r2SCAN run on AsCuIn2S2 (I-4m2), (100) surface plane, 10.2 Å thin film finished: specific surface energy = 0.55 J/m2
PET-OMAD-S (machine-learned potential) run on Bi4Sc5Sn (I4/m), arsenic-on-bismuth substitution, site fraction 1/12 finished: ΔE_sub = -1.15 eV